Within LAK on r2SCAN geometries, an O atom (bonded to 1 In and 3 Zn; 3.84 Å from the defect) at an O vacancy (charge +2; the missing O was bonded to 1 In and 3 Zn; nearest metals Zn at 2.1 Å, In at 2.2 Å, Zn at 2.3 Å, Zn at 2.4 Å and In at 3.4 Å) in amorphous In-Zn-O with In:Zn = 1:3 (remark: such values missed their lab check; a learned potential made the glass; includes a lasting rearrangement of the glass) is found to have a quadrupole coupling C_Q of ¹⁷O of -2.70 MHz. Within HSE06 on r2SCAN geometries, an O atom (bonded to 1 In, 1 Ga and 1 Zn at 1.82 to 2.12 Å) in low-density amorphous structure of InGaZnO4 at 5.53 grams per cubic centimetre (quenched, defect-free, sample ID 1) (remark: such values missed their lab check; a learned potential made the glass) is found to have a quadrupole coupling C_Q of ¹⁷O of 5.03 MHz. An O atom (bonded to 4 In at 2.13 to 2.52 Å) in am-In2O3 (quenched, defect-free, sample ID 4) was studied in LAK on r2SCAN geometries (remark: such values missed their lab check; a learned potential made the glass), where its quadrupole coupling C_Q of ¹⁷O equals -2.11 MHz. Within HSE06 on r2SCAN geometries, an O atom (bonded to 1 In, 1 Ga and 1 Zn; 2.99 Å from the defect) at an O vacancy holding two H (charge 0; as two H on metals; the missing O was bonded to 1 Ga and 3 Zn; nearest metals Zn at 1.7 Å, Zn at 1.9 Å, Zn at 1.9 Å, Ga at 2.4 Å and In at 3.5 Å) in amorphous indium gallium zinc oxide with an atomic ratio of In:Ga:Zn = 1:2:1 (remark: such values missed their lab check; a learned potential made the glass; includes a lasting rearrangement of the glass) is found to have a quadrupole coupling C_Q of ¹⁷O of 5.16 MHz. Within r2SCAN, an O atom (bonded to 2 In, 1 Ga and 1 Zn; 2.91 Å from the defect) at an O vacancy (charge 0; the missing O was bonded to 2 In and 2 Zn; nearest metals Zn at 1.6 Å, Zn at 1.7 Å, In at 1.9 Å, In at 2.6 Å and Ga at 3.4 Å) in amorphous In-Ga-Zn oxide (In:Ga:Zn = 2:1:2) (remark: such values missed their lab check; a learned potential made the glass; the sign means little, as η is near 1) is found to have a quadrupole coupling C_Q of ¹⁷O of -2.63 MHz and a field-gradient asymmetry η of 1. Within LAK on r2SCAN geometries, an O atom (bonded to 3 In at 2.06 to 2.15 Å) in amorphous indium gallium zinc oxide with an atomic ratio of In:Ga:Zn = 2:1:1 (quenched, defect-free, sample ID 4) (remark: such values missed their lab check; a learned potential made the glass) is found to have a quadrupole coupling C_Q of ¹⁷O of 5.05 MHz. Within LAK on r2SCAN geometries, an O atom (bonded to 3 In; 2.70 Å from the defect) at an O vacancy holding one H (charge +1; as H on metal; the missing O was bonded to 4 In; nearest metals In at 2.1 Å, In at 2.2 Å, In at 2.6 Å, In at 3.0 Å and In at 3.5 Å) in amorphous In-Zn-O with In:Zn = 2:1 (remark: such values missed their lab check; a learned potential made the glass) is found to have a quadrupole coupling C_Q of ¹⁷O of 4.09 MHz. Within r2SCAN, an O atom (bonded to 3 In and 1 Ga at 2.02 to 2.30 Å) in amorphous In-Ga-O with In:Ga = 3:1 (quenched, defect-free, sample ID 3) (remark: such values missed their lab check; a learned potential made the glass) is found to have a quadrupole coupling C_Q of ¹⁷O of 1.87 MHz and a field-gradient asymmetry η of 0.43. Within HSE06 on r2SCAN geometries, an O atom (bonded to 2 Ga and 1 Zn; 2.85 Å from the defect) at interstitial H (charge -1; as a hydroxyl; nearest metals Ga at 2.6 Å, Zn at 2.7 Å, Ga at 3.1 Å, Ga at 3.2 Å and Ga at 3.3 Å) in amorphous Ga-Zn-O with Ga:Zn = 5:1 (remark: such values missed their lab check; a learned potential made the glass; metals trap two of the electrons, and in HSE06 such forms are almost never as stable as charge +1; includes a lasting rearrangement of the glass) is found to have a quadrupole coupling C_Q of ¹⁷O of 6.78 MHz. An O atom (bonded to 3 In; 3.93 Å from the defect) at interstitial H (charge +1; as a hydroxyl; nearest metals Zn at 2.3 Å, In at 2.6 Å, In at 2.7 Å, In at 2.8 Å and In at 2.9 Å) in amorphous indium gallium zinc oxide with an atomic ratio of In:Ga:Zn = 5:1:3 was studied in r2SCAN (remark: such values missed their lab check; a learned potential made the glass), where its quadrupole coupling C_Q of ¹⁷O equals 5.13 MHz and its field-gradient asymmetry η equals 0.52. An O atom (bonded to 1 In and 2 Ga; 3.18 Å from the defect) at an O vacancy holding one H (charge -1; as H on metal; the missing O was bonded to 1 In and 2 Ga; nearest metals Ga at 1.9 Å, Ga at 2.1 Å, In at 2.2 Å, In at 3.5 Å and Ga at 3.7 Å) in amorphous In-Ga-O with In:Ga = 1:1 was studied in r2SCAN (remark: such values missed their lab check; a learned potential made the glass; metals trap two of the electrons, and in HSE06 such forms are almost never as stable as charge +1), where its quadrupole coupling C_Q of ¹⁷O equals 4.55 MHz and its field-gradient asymmetry η equals 0.53. Within LAK on r2SCAN geometries, an O atom (neighbours Ga at 1.92 Å (which has 4 O), Ga at 1.98 Å (4 O), Zn at 2.06 Å (4 O), Zn at 2.09 Å (4 O); 1.46 Å from the defect) at an O vacancy (charge +2; the missing O was bonded to 1 In, 1 Ga and 2 Zn; nearest metals Zn at 1.7 Å, Zn at 2.1 Å, Ga at 2.3 Å, In at 2.7 Å and Zn at 3.1 Å) in amorphous indium gallium zinc oxide with an atomic ratio of In:Ga:Zn = 1:1:4 (remark: such values missed their lab check; a learned potential made the glass) is found to have a quadrupole coupling C_Q of ¹⁷O of 2.08 MHz and a field-gradient asymmetry η of 0.74. An O atom (bonded to 2 In, 1 Ga and 1 Zn; 3.03 Å from the defect) at an O vacancy holding two H (charge +2; as one H on metal and a hydroxyl; the missing O was bonded to 3 In; nearest metals In at 2.0 Å, In at 2.3 Å, In at 2.6 Å, In at 2.9 Å and In at 3.3 Å) in amorphous indium gallium zinc oxide with an atomic ratio of In:Ga:Zn = 5:1:6 was studied in LAK on r2SCAN geometries (remark: such values missed their lab check; a learned potential made the glass), where its quadrupole coupling C_Q of ¹⁷O equals -1.30 MHz. Within LAK on r2SCAN geometries, an O atom (bonded to 2 In, 1 Ga and 1 Zn; 3.87 Å from the defect) at an O vacancy holding one H (charge +1; as H on metal; the missing O was bonded to 3 In and 1 Zn; nearest metals Zn at 1.9 Å, In at 2.2 Å, In at 2.3 Å, In at 2.7 Å and Zn at 3.6 Å) in amorphous indium gallium zinc oxide with an atomic ratio of In:Ga:Zn = 1:1:2 (remark: such values missed their lab check; a learned potential made the glass; includes a lasting rearrangement of the glass; the sign means little, as η is near 1) is found to have a quadrupole coupling C_Q of ¹⁷O of 2.32 MHz. Within LAK on r2SCAN geometries, an O atom (bonded to 2 In and 1 Ga at 1.81 to 2.14 Å) in amorphous In-Ga-Zn oxide (In:Ga:Zn = 3:1:2) (defect-free, quenched sample 6) (remark: such values missed their lab check; a learned potential made the glass) is found to have a quadrupole coupling C_Q of ¹⁷O of 4.90 MHz. Within LAK on r2SCAN geometries, an O atom (bonded to 3 Ga; 3.27 Å from the defect) at an O vacancy (charge 0; the missing O was bonded to 3 Ga; nearest metals Ga at 1.5 Å, Ga at 1.6 Å, Ga at 2.2 Å, Ga at 3.4 Å and Ga at 3.5 Å) in am-Ga2O3 (remark: such values missed their lab check; a learned potential made the glass) is found to have a quadrupole coupling C_Q of ¹⁷O of 4.50 MHz.